IrPd2Te6 (P-31m), neutral Pd vacancy, 27-atom cell, from the pure elements / HSE (remark: doubtful: it includes the strain energy of another functional's geometry) / formation enthalpy: 1.74 eV
tetragonal VMoPt14 (#123), neutral platinum vacancy (Vac(Pt)) (site 4 of 5), pure-element reservoirs, 32-atom supercell / MACE-MPA-0 (machine-learned potential) / formation enthalpy: 1.28 eV
orthorhombic Ba3LaTe4 (#65), potassium replacing barium (K(Ba)) (site 1 of 2), 1 out of 12 / r²SCAN+D3(BJ)-ATM+SOC (remark: doubtful: it includes the strain energy of another functional's geometry) / substitutional energy: 0.73 eV
orthorhombic Hf2Zr4CN5 (#47), sulfur replacing nitrogen (S(N)) (site 1 of 3), 1 out of 20 / BEEF-vdW / electronic density of states near the Fermi level (within about 0.4 eV): 0.326 states/eV per atom
tetragonal Mg4AuCu (#97), neutral antisite gold on the magnesium sublattice (Au(Mg)), pure-element reservoirs, 48-atom supercell / SOGGA (remark: doubtful: it includes the strain energy of another functional's geometry) / formation enthalpy: -0.13 eV
orthorhombic WNiAl (#65) / SOGGA (remark: doubtful: it includes the strain energy of another functional's geometry) / E_form: -0.14 eV atom⁻¹
triclinic H2CuFe2As2O10 (#2), neutral oxygen vacancy (V(O)) (next to 1 H), pure-element reservoirs, 34-atom supercell / r²SCAN (remark: not the ground state) / formation enthalpy: 3.58 eV
tetragonal ScGe2TaO8 (#119) / GGA-PBEsol (remark: doubtful) / mean interatomic distance between germanium and its 4 nearest neighbouring atoms: 1.750 angstrom
trigonal ordered BaCd0.5Zn0.5OS (#156) / HSE / E_form: -1.84 eV atom⁻¹
trigonal Ti2Ge (#157), zinc replacing germanium (Zn(Ge)) (site 1 of 2), 1 out of 9 / LDA / electronic density of states near the Fermi level (within about 0.4 eV): 0.864 states/eV per atom
CsTiSeS2 (P-1), (100) surface, 5.4 Å film / r²SCAN / ionization potential: 5.04 eV
BaLaPSe (R3m) / B3PW91 / average volume per atom: 31.9 Å^3/atom
Nb5Pd2 (I4/mmm), neutral C interstitial, 35-atom cell, Nb-rich / r²SCAN / formation enthalpy: -0.68 eV
ilmenite-type ZnSnO3 (R-3), Mo substituting for Zn, 1 in 8 / r²SCAN (remark: doubtful: the moment doesn't fit the electron count, so bands are partly filled on this k-mesh) / total magnetization of the cell: 2.975 μB / maximum atom-resolved spin moment: 1.955 μB
monoclinic ordered Ga2Se1.5Te1.5(010) (#8), d_slab = 4.0 Å / HSE / mean nearest-neighbour (NN) spacing: 2.401 angstrom / film thickness measured between the outermost atomic centers: 3.664 angstrom / minimum interatomic distance: 2.306 angstrom
B2 VRu (Pm-3m), Rh substituting for V, 1 in 16 / r²SCAN+SOC / electronic density of states near the Fermi level (within about 0.4 eV): 1.137 states/eV per atom